{"formula": "amorphous InGaZnO4 of low density (5.53 g/cm³)", "case": "O atom (neighbours Ga at 1.81 Å (which has 3 O), In at 2.16 Å (5 O), In at 2.18 Å (6 O); 3.17 Å from the defect) at an O vacancy (charge +1; the missing O was bonded to 3 In and 1 Ga; nearest metals In at 1.8 Å, Ga at 2.0 Å, In at 2.5 Å, In at 2.6 Å and Zn at 3.2 Å)", "xc": "LAK on r2SCAN geometries", "remark": "not checked against measurements; a learned potential made the glass; this form is never the stable one in HSE06", "isotropic ¹⁷O hyperfine coupling [MHz]": -34.1, "principal ¹⁷O hyperfine value (smallest in size) [MHz]": -22.7, "principal ¹⁷O hyperfine value (middle in size) [MHz]": -23.0, "principal ¹⁷O hyperfine value (largest in size) [MHz]": -56.5}
{"formula": "a-InGaZnO (In:Ga:Zn = 1:4:1)", "case": "O atom (neighbours Ga at 1.82 Å (which has 4 O), Ga at 1.85 Å (4 O), Zn at 1.90 Å (3 O); 2.76 Å from the defect) at an O vacancy holding two H (charge +1; as H2; the missing O was bonded to 1 In and 2 Ga; nearest metals Ga at 2.1 Å, In at 2.5 Å, Ga at 2.6 Å, Ga at 2.9 Å and Ga at 3.4 Å)", "xc": "HSE06 on r2SCAN geometries", "remark": "not checked against measurements; a learned potential made the glass; this form is never the stable one in HSE06", "isotropic ¹⁷O hyperfine coupling [MHz]": -27.4, "principal ¹⁷O hyperfine value (smallest in size) [MHz]": -18.5, "principal ¹⁷O hyperfine value (middle in size) [MHz]": -18.8, "principal ¹⁷O hyperfine value (largest in size) [MHz]": -45.0}
{"formula": "a-Ga2O3", "case": "O atom (neighbours Ga at 1.88 Å (which has 5 O), Ga at 1.91 Å (6 O), Ga at 1.94 Å (4 O); 2.69 Å from the defect) at an O vacancy (charge +1; the missing O was bonded to 3 Ga; nearest metals Ga at 1.7 Å, Ga at 1.7 Å, Ga at 2.5 Å, Ga at 3.1 Å and Ga at 3.1 Å)", "xc": "LAK on r2SCAN geometries", "remark": "not checked against measurements; a learned potential made the glass; this form is never the stable one in HSE06", "isotropic ¹⁷O hyperfine coupling [MHz]": -113, "principal ¹⁷O hyperfine value (smallest in size) [MHz]": -95.0, "principal ¹⁷O hyperfine value (middle in size) [MHz]": -95.0, "principal ¹⁷O hyperfine value (largest in size) [MHz]": -148}
{"formula": "a-InGaZnO (In:Ga:Zn = 2:1:3)", "case": "O atom (neighbours Zn at 2.01 Å (which has 4 O), In at 2.18 Å (4 O), In at 2.22 Å (5 O), In at 2.25 Å (6 O); 3.3 Å from the defect) at an O vacancy (charge +1; the missing O was bonded to 2 In and 2 Zn; nearest metals Zn at 2.0 Å, In at 2.1 Å, In at 2.4 Å, Zn at 2.8 Å and In at 3.4 Å)", "xc": "HSE06 on r2SCAN geometries", "remark": "not checked against measurements; a learned potential made the glass; it may ionize in a larger cell; this form is never the stable one in HSE06", "isotropic ¹⁷O hyperfine coupling [MHz]": -125, "principal ¹⁷O hyperfine value (smallest in size) [MHz]": -114, "principal ¹⁷O hyperfine value (middle in size) [MHz]": -115, "principal ¹⁷O hyperfine value (largest in size) [MHz]": -147}